First-principles data

Calculations on tetragonal In5IrZr (space group P4/mmm) with r2SCAN yield a zz component of the Ir electric-field-gradient tensor in its principal axis system of 6.31 ×10²¹ V/m² and an electric field gradient asymmetry η at the iridium nucleus of 0.00.
Calculations on orthorhombic Ga3Ir2Mg (space group Cmmm) with r2SCAN yield a zz component of the Ir electric-field-gradient tensor in its principal axis system of -10.4 ×10²¹ V/m² and an electric field gradient asymmetry η at the iridium nucleus of 0.10.
With r2SCAN, we obtain for orthorhombic PtYZn2 (space group Cmcm) a zz component of the Pt electric-field-gradient tensor in its principal axis system of 20.1 ×10²¹ V/m² and an electric field gradient asymmetry η at the platinum nucleus of 0.43.
Calculations on monoclinic Au6HfTi2 (space group C2/m) with r2SCAN yield a zz component of the Hf electric-field-gradient tensor in its principal axis system of -3.00 ×10²¹ V/m², an electric field gradient asymmetry η at the hafnium nucleus of 0.29, an absolute value of eQV_zz/h at the hafnium nucleus of 244 MHz and a highest Hf NQR frequency of 51.9 MHz.
With r2SCAN, we obtain for UIrGa5 (space group P4/mmm) a zz component of the Ir electric-field-gradient tensor in its principal axis system of -4.54 ×10²¹ V/m², an electric field gradient asymmetry η at the iridium nucleus of 0.00, an absolute value of eQV_zz/h at the iridium nucleus of 89.6 MHz and a highest Ir NQR frequency of 44.8 MHz.
With r2SCAN, we obtain for orthorhombic IrPtTaV (space group Pmmm) a zz component of the Ir electric-field-gradient tensor in its principal axis system of -7.77 ×10²¹ V/m², an electric field gradient asymmetry η at the iridium nucleus of 0.04, an absolute value of eQV_zz/h at the iridium nucleus of 153 MHz and a highest Ir NQR frequency of 76.7 MHz.
Calculations on trigonal Au6Ba2Ga (space group P-3m1) with r2SCAN yield a zz component of the Au electric-field-gradient tensor in its principal axis system of 11.9 ×10²¹ V/m² and an electric field gradient asymmetry η at the gold nucleus of 0.91.
With r2SCAN, we obtain for tetragonal Ge2PdPtSr (space group P4/nmm) a zz component of the Pt electric-field-gradient tensor in its principal axis system of -1.65 ×10²¹ V/m² and an electric field gradient asymmetry η at the platinum nucleus of 0.00.
With r2SCAN, we obtain for tetragonal HfIr4Sc3 (space group I4/mmm) a zz component of the Hf electric-field-gradient tensor in its principal axis system of 3.08 ×10²¹ V/m², an absolute value of eQV_zz/h at the hafnium nucleus of 251 MHz, a highest Hf NQR frequency of 53.8 MHz, a zz component of the Ir electric-field-gradient tensor in its principal axis system of -6.28 ×10²¹ V/m² and an electric field gradient asymmetry η at the iridium nucleus of 0.21.
Calculations on monoclinic Mo2OsTa6 (space group C2/m) with r2SCAN yield a zz component of the Os electric-field-gradient tensor in its principal axis system of 5.23 ×10²¹ V/m² and an electric field gradient asymmetry η at the osmium nucleus of 0.08.
Calculations on monoclinic Au2La6NNi (space group P21/c) with r2SCAN yield a zz component of the Au electric-field-gradient tensor in its principal axis system of 15.5 ×10²¹ V/m² and an electric field gradient asymmetry η at the gold nucleus of 0.78.
Calculations on orthorhombic BaCsF6Hg (space group Imma) with r2SCAN yield a zz component of the Hg electric-field-gradient tensor in its principal axis system of -9.49 ×10²¹ V/m², an electric field gradient asymmetry η at the mercury nucleus of 0.42, an absolute value of eQV_zz/h at the mercury nucleus of 88.8 MHz and a highest Hg NQR frequency of 45.7 MHz.
Calculations on tetragonal AuHf3Mo2 (space group P4/mmm) with r2SCAN yield a zz component of the Au electric-field-gradient tensor in its principal axis system of -28.4 ×10²¹ V/m² and an electric field gradient asymmetry η at the gold nucleus of 0.00.
Calculations on Sr2ZnIrO6 (space group P-1) with r2SCAN yield a zz component of the Ir electric-field-gradient tensor in its principal axis system of 1.96 ×10²¹ V/m², an electric field gradient asymmetry η at the iridium nucleus of 0.07, an absolute value of eQV_zz/h at the iridium nucleus of 38.7 MHz and a highest Ir NQR frequency of 19.4 MHz.
With r2SCAN, we obtain for orthorhombic IrRh2V (space group Amm2) a zz component of the Ir electric-field-gradient tensor in its principal axis system of 7.59 ×10²¹ V/m², an electric field gradient asymmetry η at the iridium nucleus of 0.30, an absolute value of eQV_zz/h at the iridium nucleus of 150 MHz and a highest Ir NQR frequency of 76.0 MHz.
With r2SCAN, we obtain for orthorhombic IrSc2 (space group Pnma) a zz component of the Ir electric-field-gradient tensor in its principal axis system of -16.2 ×10²¹ V/m², an electric field gradient asymmetry η at the iridium nucleus of 0.14, an absolute value of eQV_zz/h at the iridium nucleus of 320 MHz and a highest Ir NQR frequency of 160 MHz.